Simulation summary

crystal; symmetry; system; method; remark; surface energy [J/m^2]
Ta5W4Ru; P4/mmm; (110) surface, 4.5 Å film; rev-vdW-DF2; doubtful: it includes the strain energy of another functional's geometry; 3.15
AuAg4Al; Cmmm; (010) surface, 12.5 Å film; r²SCAN+SOC; -; 1.11